Formula	Symmetry	System	Method	Remark	Energy of substitution [eV]
fergusonite lutetium niobate	C2/c, no. 15	niobium-site silver, substituted fraction x = 1/4	r²SCAN	-	13.16
InFeB2O6	R-3, no. 148	indium-site magnesium, substituted fraction x = 1/7	LDA	not the ground state; doubtful: it includes the strain energy of another functional's geometry	-1.05